First-principles data

* InPt7Sb2 (I4/mmm, #139): r2SCAN meta-GGA N(E_F) including spin-orbit coupling 0.32 per eV per atom
* Pu6UO12 (R-3, #148): r2SCAN meta-GGA N(E_F) including spin-orbit coupling 0.73 per eV per atom
* Mo3Ta2Ti2 (C2/m, #12): r2SCAN meta-GGA N(E_F) including spin-orbit coupling 1.05 per eV per atom
* ScHfNi2Ga4 (Amm2): r2SCAN meta-GGA N(E_F) including spin-orbit coupling 0.23 per eV per atom
* Al20V2U (Fd-3m, #227): r2SCAN meta-GGA N(E_F) including spin-orbit coupling 0.41 per eV per atom
* NbNi2Pt6 (C2/m): r2SCAN meta-GGA N(E_F) including spin-orbit coupling 0.76 per eV per atom, binding energy per atom relative to free atoms (SOC included) 5.49 eV atom⁻¹
* Zr4IrAu (F-43m): r2SCAN meta-GGA N(E_F) including spin-orbit coupling 0.75 per eV per atom
* ZnPt3Mg4 (I4/mmm, #139): r2SCAN meta-GGA N(E_F) including spin-orbit coupling 0.30 per eV per atom, binding energy per atom relative to free atoms (SOC included) 3.66 eV atom⁻¹
* Fe3MnTa2 (R-3m, #166): r2SCAN meta-GGA N(E_F) including spin-orbit coupling 0.74 per eV per atom, binding energy per atom relative to free atoms (SOC included) 5.44 eV atom⁻¹
* IrNbTi2 (Ama2, #40): r2SCAN meta-GGA N(E_F) including spin-orbit coupling 0.76 per eV per atom, binding energy per atom relative to free atoms (SOC included) 6.12 eV atom⁻¹
* OsSc3C4 (Immm, #71): r2SCAN meta-GGA N(E_F) including spin-orbit coupling 0.32 per eV per atom, binding energy per atom relative to free atoms (SOC included) 6.83 eV atom⁻¹
* Sn3PdRh5 (P63/mcm, #193): r2SCAN meta-GGA N(E_F) including spin-orbit coupling 0.86 per eV per atom